1. InAl3As2Sb2 in R3m, (11-20) surface, 10.6 Å film: PBEsol ionization potential 4.95 eV
2. BiSeI in P21/m, sheet, 3 layers: LAK ionization potential 6.25 eV [experiment: BiSeI (Pnma): ionisation energy = 6.3 eV (approximate, BiOI contamination on sample surface)]
3. lead gold iodide Pb2AuI7 in P-1, (100) surface, 8.6 Å film: r2SCAN ionization potential 6.22 eV
4. VSe2 in P-6m2, sheet, 4 layers: r2SCAN+rVV10 ionization potential 5.51 eV